* Zn3O2Te (Imm2, #44): DFT-PBE density of states within about 0.2 eV of the Fermi level 0.104 states/eV per atom
* NbZrTi2Si4 (Pmmm, #47): DFT-PBE density of states within about 0.2 eV of the Fermi level 0.535 states/eV per atom